First-principles data

Q: What does DFT-r2SCAN give for the strontium nitride SrN<sub>6</sub> (space group Fddd, no. 70) (under an applied pressure of 7.5 GPa) (remark: without LO-TO splitting)?
A: The highest zone-center phonon frequency is 2234 cm-1.

Q: What does DFT-r2SCAN give for L12 MnNi3 (space group Pm-3m) (remark: without LO-TO splitting)?
A: The highest zone-center phonon frequency is 299 cm-1.

Task: estimate the PET-MAD-S 1.6 (machine-learned potential) result for the calcium gallium antimonide Ca<sub>4</sub>GaSb (space group P4/mmm, no. 123) (remark: without LO-TO splitting).
Answer: highest zone-center phonon frequency 206 cm-1

Task: estimate the DFT-PBEsol result for the Zr-Rh-Pd-Ag compound ZrRhPdAg (space group Pmmm, no. 47) (remark: without LO-TO splitting).
Answer: highest zone-center phonon frequency 214 cm-1

Q: What does DFT-PBEsol give for LiGeP (space group P3m1, no. 156) (remark: without LO-TO splitting)?
A: The highest zone-center phonon frequency is 363 cm-1.

Q: What does DFT-r2SCAN give for Rb<sub>2</sub>HfBr<sub>4</sub>I<sub>2</sub> (space group C2/m, no. 12) (remark: without LO-TO splitting)?
A: The highest zone-center phonon frequency is 196 cm-1.

Task: estimate the DFT-r2SCAN result for the mercury indium aluminum telluride HgInAlTe<sub>4</sub> (space group I-4, no. 82) (remark: without LO-TO splitting).
Answer: highest zone-center phonon frequency 311 cm-1

Task: estimate the rVV10 result for BiSbTe<sub>5</sub> (space group Cm, no. 8) (-3% uniaxial deformation along [010]) (remark: without LO-TO splitting).
Answer: highest zone-center phonon frequency 163 cm-1

Task: estimate the SevenNet-l3i5 (machine-learned potential) result for VTiCN (space group R3m, no. 160) (under an applied pressure of 2.5 GPa) (remark: without LO-TO splitting).
Answer: highest zone-center phonon frequency 651 cm-1

Task: estimate the DFT-PBEsol result for the cobalt bismuth selenide CoBiSe (space group Pmn2<sub>1</sub>, no. 31) (remark: without LO-TO splitting).
Answer: highest zone-center phonon frequency 257 cm-1

Q: What does DFT-r2SCAN give for the potassium indium sulfide KInS (space group Pnma, no. 62) (remark: without LO-TO splitting)?
A: The highest zone-center phonon frequency is 226 cm-1.

Task: estimate the DFT-PBEsol result for In<sub>2</sub>S<sub>2</sub>Se (space group Immm, no. 71) (using the Sc<sub>2</sub>S<sub>2</sub>Se cell parameters) (remark: without LO-TO splitting).
Answer: highest zone-center phonon frequency 384 cm-1

Task: estimate the EAM (force field) result for MoSi2-type Au<sub>2</sub>Al (space group I4/mmm, no. 139) ((001) in-plane biaxial strain of +1%) (remark: without LO-TO splitting).
Answer: highest zone-center phonon frequency 229 cm-1

Q: What does HISS+SOC give for the Pt-Al compound Pt<sub>3</sub>Al (space group Pm-3m, no. 221) (remark: without LO-TO splitting)?
A: The highest zone-center phonon frequency is 226 cm-1.

Task: estimate the DFT-r2SCAN result for the potassium indium selenide KInSe (space group Cmcm, no. 63) (remark: without LO-TO splitting).
Answer: highest zone-center phonon frequency 163 cm-1

Q: What does DFT-r2SCAN give for orthorhombic NiGe (remark: without LO-TO splitting)?
A: The highest zone-center phonon frequency is 279 cm-1.

Task: estimate the SevenNet-0 (machine-learned potential) result for the cesium silver telluride Cs<sub>3</sub>AgTe (space group P6<sub>3</sub>/m, no. 176) (-1.5% uniaxial deformation along [0001]) (remark: without LO-TO splitting).
Answer: highest zone-center phonon frequency 197 cm-1

Q: What does PET-OMAD-S (machine-learned potential) give for Zn<sub>3</sub>Mg<sub>3</sub>Se<sub>5</sub>Te (space group P3m1, no. 156) (remark: without LO-TO splitting)?
A: The highest zone-center phonon frequency is 331 cm-1.

Q: What does DFT-PBEsol give for K2ZnCl4 (space group I4/mmm) (on the lattice of Rb2ZnCl4) (remark: without LO-TO splitting)?
A: The highest zone-center phonon frequency is 218 cm-1.

Task: estimate the DFT-r2SCAN result for the hafnium vanadium platinum sulfide HfV<sub>2</sub>PtS<sub>8</sub> (space group C2/m, no. 12) (remark: without LO-TO splitting).
Answer: highest zone-center phonon frequency 357 cm-1

Task: estimate the DFT-r2SCAN result for Hg<sub>2</sub>SnSiBi<sub>4</sub> (space group I-4, no. 82) (remark: without LO-TO splitting).
Answer: highest zone-center phonon frequency 276 cm-1

Task: estimate the DFT-r2SCAN result for ScGaO3 (space group Pcca) (remark: without LO-TO splitting).
Answer: highest zone-center phonon frequency 798 cm-1

Task: estimate the PET-OMat-S (machine-learned potential) result for the lithium cadmium antimonide LiCdSb (space group P6<sub>3</sub>mc, no. 186) (remark: without LO-TO splitting).
Answer: highest zone-center phonon frequency 219 cm-1

Task: estimate the DFT-PBEsol result for Cd3PBrI2 (space group Pm) (on the lattice of Cd3PClI2) (remark: without LO-TO splitting).
Answer: highest zone-center phonon frequency 352 cm-1